Calculated properties

Compound & System & Method & Remark & XPS chemical shift of Zr 3d5/2 from the substrate component [eV] & Zr 3d5/2 XPS shift due to initial-state effects, measured from the substrate's own peak [eV] & Core-hole screening contribution to the Zr 3d5/2 BE shift relative to the substrate signal [eV] \\
\hline
bare, unpassivated (-111) surface of the monoclinic polymorph of ZrO2 & surface Zr atom (bonded to 5 O, and to 2 F of the adsorbate; 0.8 Å below the adsorbate-free surface's top heavy atom) beside reacted ClF3 (split into ClF (on O and Zr) and 2 × F (on Zr)), at a coverage of 0.75/nm² & r2SCAN ΔSCF on r2SCAN+rVV10 geometries & its lab check passed, but had no case like this; other products may be lower; less sure for a transition metal in a compound & 0.21 & -0.07 & 0.28 \\